Compound; Symmetry; System; Method; Electron affinity (EA) [eV]
orthorhombic Ge2N2O; Cmc2_1, No. 36; (010) facet, 11.7 Å thin film; GGA-PBE; 4.88
pyrite-type zinc diselenide; -; (110) facet, 6.7 Å thin film; GGA-PBE; 4.34